Simulation summary

half-Heusler VRuSb [F-43m], (110) face, film 10.6 angstroms in thickness
functional: DFT-PBEsol
surface energy: 1.92 J/m²

Hf4AuGaN2 [P-6m2], (11-20) face, film 6.4 angstroms in thickness
functional: hybrid DFT (HSE06)
remark: doubtful: it includes the strain energy of another functional's geometry
surface energy: 1.99 J/m²

RuCu2Al3 [P4/mmm], (101) face, film 14.2 angstroms in thickness
functional: BEEF-vdW
remark: doubtful: it includes the strain energy of another functional's geometry
surface energy: 1.91 J/m²

K2SrCd2O4 [C2/m], (010) face, film 3.7 angstroms in thickness
functional: DFT-PBEsol
surface energy: 0.53 J/m²

ordered Cd0.2Hg0.4Zn0.4Se [Imm2], (010) face, film 6.3 angstroms in thickness
functional: r2SCAN+D4+SOC
remark: doubtful: it includes the strain energy of another functional's geometry
surface energy: 0.42 J/m²

Hf4NbZn5 [P4/mmm], (101) surface, 6.5 Å film
functional: optB88-vdW
remark: doubtful: it includes the strain energy of another functional's geometry
surface energy: 1.90 J/m²

BaRh2Zn [R3m], (11-20) face, film 6.6 angstroms in thickness
functional: DFT-PBEsol
surface energy: 1.27 J/m²

Pt2AuZn7 [P3m1], (11-20) surface, 8.5 Å film
functional: vdW-DF3-opt1
remark: doubtful: it includes the strain energy of another functional's geometry
surface energy: 1.04 J/m²

Zr2NiCu [P21/m], (010) surface, 6.2 Å film
functional: PET-OMat-S (machine-learned potential)
surface energy: 1.75 J/m²

La2RhSe [R-3m], (11-20) face, film 4.1 angstroms in thickness
functional: AM05
remark: doubtful: it includes the strain energy of another functional's geometry
surface energy: 0.87 J/m²

Zr4AuAg [P4/mmm], (110) face, film 9.2 angstroms in thickness
functional: hybrid DFT (HSE06)
remark: doubtful: it includes the strain energy of another functional's geometry
surface energy: 1.90 J/m²

ZrPo [P6_3/mmc], (10-10) face, film 6.5 angstroms in thickness
functional: DFT-PBEsol
surface energy: 0.42 J/m²